DFT results

r2SCAN meta-GGA run on CaMnOS [Cmc2_1], neutral H interstitial, relative to the pure elements, supercell of 32 atoms (remark: not the ground state) finished: defect formation energy = 0.5 eV